Computed values

Formula & Case & Method & Remark & Arrhenius activation energy E$_{a}$,des for desorption of the intact molecule, T = 250 °C [eV] & log10 of the rate coefficient for molecular desorption in s⁻¹ at 150 °C & log10 of the rate coefficient for molecular desorption in s⁻¹ at 250 °C & log10 of the rate coefficient for molecular desorption in s⁻¹ at 350 °C & log10 of the rate coefficient for molecular desorption in s⁻¹ at 450 °C \\
\hline
amorphous Si3N4 with 4.3 NH2 and 4.3 NH per nm² & trimethoxy(phenyl)silane adsorbed, 1.16 nm² cell & transition-state theory on rev-vdW-DF2//r2SCAN+rVV10 & not checked against measurements; one patch of a glass that a learned potential made; the reference surface relaxed to a lower form; the slab has a lower form & 0.79 & 9.1 & 11.0 & 12.2 & 13.0 \\